Simulation summary

We ran HSE06 + SOC on holes in Ag9GaS6 [P1] and found that its maximum PF/τ at 300 K is 7.3 ×10¹⁰ W/(m K² s), its maximum PF/τ at 600 K is 18 ×10¹⁰ W/(m K² s) and its maximum PF/τ at 900 K is 27 ×10¹⁰ W/(m K² s).